{"compound": "MnIrSi", "space_group": "Pnma", "system": "(1 0 0) face, terminated by Mn over Ir", "method": "DFT (r2SCAN)", "out-of-plane displacement of outer manganese atoms (positive away from the slab centre) [Å]": -0.28}
{"compound": "diamond cubic silicon", "system": "interstitial oxygen adjacent to substitutional platinum (Oᵢ–Pt_Si)", "method": "hybrid DFT (HSE06)", "remark": "shallow levels aren't counted", "maximum stable charge [e]": 1, "lowest stable charge state q_min [e]": -1}